First-principles data

crystal, symmetry, case, functional, remark, result, experiment
monoclinic HgSb2S2Cl2, C2/m, -, DFT (r2SCAN), -, mean electron mass 0.26 m_e, -
triclinic In3Hg2Ag3Te6Se2, P1, -, r2SCAN+D4, -, calculated band gap 0.21 eV, -
monoclinic LaHS2, P2_1/m, "neutral H self-interstitial, cell size N_atoms = 32", hybrid DFT (HSE06), -, calculated widest gap near the Fermi level 3.071 eV; calculated gap between filled and empty levels 0.000 eV, -
(0001)-oriented hexagonal Pt3Fe surface, P6_3/mmc, d_slab = 8.9 Å, hybrid DFT (HSE06), -, work function 5.39 eV, -
(100)-oriented tetragonal Al3Ti2 surface, I4/mmm, d_slab = 8.3 Å, DFT (r2SCAN), -, surface energy 1.65 J/m2, -
monoclinic WNbS2Se2, Cm, "P dopant on a S site (site 3 of 4), 1/8 substitution", rVV10, doubtful: it relaxed to a cell whose proportions differ from the given one's by over 8%, density of states within about 0.4 eV of the Fermi level 0.501 states/eV per atom, -
monoclinic Y2Si2O7 (yttrium disilicate), P2_1/m, -, DSH, -, calculated widest gap near the Fermi level 9.035 eV; calculated gap between filled and empty levels 9.035 eV, -
(001)-oriented cubic barium disilicide surface, -, d_slab = 15.0 Å, DFT (PBEsol), -, calculated band gap 0.00 eV, "bulk BaSi2 (phase not stated): band gap = 1.3 eV (indirect, approximate)"
Ta3Nb5N8, P-6m2, "Mo substituting for Ta (site 1 of 2), 16.7% Mo", DFT (r2SCAN), -, density of states within about 0.4 eV of the Fermi level 0.211 states/eV per atom, -
(001)-oriented tetragonal CrW surface, P4/nmm, d_slab = 6.0 Å, HSE12s, -, work function 4.55 eV, -
BaPdAgZn, -, "(11-20) film, about 9 Å thick, with Cu for the outermost Ag", DFT (PBEsol), -, density of states within about 0.2 eV of the Fermi level 0.391 states/eV per atom, -
triclinic SnHfLi4Na4O8, P-1, -, hybrid DFT (HSE06), -, calculated band gap 4.23 eV, -
Hf4Ni4Si5Ge3, Cm, -, DFT (PBEsol), -, volume 14.6 Å³/atom, -
monoclinic Cu2Pd6Ge, C2/m, "As dopant on a Ge site, 1/4 substitution", hybrid DFT (HSE06), -, density of states within about 0.4 eV of the Fermi level 0.330 states/eV per atom, -
Lu2O2S, P-3m1, "neutral O interstitial, 30-atom cell, from the pure elements", r2SCAN+rVV10, -, defect formation energy -0.17 eV, -
(100)-oriented orthorhombic CdSr2Sb2 surface, Cmc2_1, d_slab = 7.1 Å, DFT (r2SCAN), -, calculated smallest direct gap 0.641 eV, -
triclinic V2O3F3, P1, "Mo dopant on a vanadium site (site 1 of 4), 1/12 substitution", hybrid DFT (HSE06), doubtful, calculated widest gap near the Fermi level 2.808 eV, -
LaNiCuGa, R3m, "(11-20) surface, 6.3 Å film", HSE12s, -, work function 3.34 eV, -
Rh2Sb, Pnma, "(100) surface, 5.7 Å film", hybrid DFT (HSE06), doubtful: it includes the strain energy of another functional's geometry, surface energy 1.20 J/m2, -
(100)-oriented tetragonal ScY2Ge2 surface, P4/mbm, d_slab = 3.6 Å, DFT (r2SCAN), -, density of states within about 0.2 eV of the Fermi level 1.451 states/eV per atom, -
La4Ti3O12, R-3, "In substituting for Ti (site 2 of 2), 1 in 6", DFT (PBEsol), -, net spin moment of the cell 0.995 μB; largest spin moment on one atom 0.238 μB, -
tetragonal ZnPd4Mn3, I4/mmm, "neutral Mn vacancy defect (next to 4 Mn and 8 Pd), cell size N_atoms = 32", r2SCAN+rVV10, -, density of states within about 0.4 eV of the Fermi level 0.286 states/eV per atom; spin polarisation near the Fermi level -1.64 %; net spin moment of the cell 4.642 μB; largest spin moment on one atom 4.269 μB, -
monoclinic Mo2TaSe6, Cm, -, r2SCAN+rVV10, doubtful: it includes the strain energy of another functional's geometry, energy of formation -0.81 eV/atom, -
tetragonal BiLa2SbTe2, P-4m2, "neutral Bi-on-Te antisite, relative to the pure elements, supercell of 24 atoms", r2SCAN+D3(BJ)-ATM, -, defect formation energy 2.19 eV, -